DFT results

DFT-r2SCAN run on low-density amorphous InGaZnO4 (5.24 g/cm³), Ga atom (bonded to 4 O; 2.79 Å from the defect) at an O vacancy holding one H (charge -1; as H on metal; the missing O was bonded to 2 In and 2 Zn; nearest metals In at 1.7 Å, Zn at 1.8 Å, In at 2.1 Å, Zn at 2.3 Å and Ga at 3.4 Å) (remark: such values missed their lab check; a learned potential made the glass; it may ionize in a larger cell; metals trap two of the electrons, and in HSE06 such forms are almost never as stable as charge +1) finished: nuclear quadrupole coupling constant C_Q of ⁷¹Ga = 15.2 MHz, asymmetry parameter of the nuclear quadrupole interaction = 0.43